Calculated properties

HSE06 run on PbHg₂ZnTe₄ [No. 115] finished: calculated band gap = 0.8 eV
AM05 run on Y2MnV3Al4C2 [Fmmm] (remark: not the ground state) finished: calculated band gap = 0.0 eV
HSE06+D3 run on HfCl4 [I-42m] finished: calculated band gap = 6.3 eV
HSE06 run on PdCuZn₂ [No. 59] finished: calculated band gap = 0.0 eV